adsorbate-free Mo(110), intact adsorbed SiMe3(OMe), surface concentration Γ = 0.89 nm⁻² by r2SCAN on r2SCAN+rVV10 geometries → work function of the adsorbate-covered surface 3.37 eV
adsorbate-free Ru(0001), intact adsorbed ZrCp(NMe2)3, surface concentration Γ = 0.99 nm⁻² by r2SCAN on r2SCAN+rVV10 geometries → work function of the adsorbate-covered surface 3.11 eV
Ir(111)-(2×2) with 0.25 ML of O in fcc sites, reacted Si(OEt)4 (split into C6H15O3Si (on Ir and O) and C2H5O (on Ir)), surface concentration Γ = 0.98 nm⁻² by r2SCAN on r2SCAN+rVV10 geometries (remark: other products may be lower) → work function of the adsorbate-covered surface 4.47 eV